Computed values

formula, symmetry, system, theory, result
intermetallic RuNiPt6, "I4/mmm, #139", -, r²SCAN, mean atomic volume 14.6 Å^3/atom
Pb7Se3Te4, "R-3m, #166", "ordered, space group R-3m, 43% unlike pairs", GFN1-xTB (tight binding), ΔE relative to the R3m configuration -3.493 meV atom⁻¹